Computed values

| Formula | Space group | System | Theory | Remark | Maximum change in position of a host atom [Å] |
|---|---|---|---|---|---|
| WMo3Se8 | Imm2 | neutral Mo interstitial, 24-atom cell | r2SCAN+rVV10 | doubtful: the cells may differ in a second way, such as a distortion that only some of them made, so their differences needn't come from the stated change | 1.041 |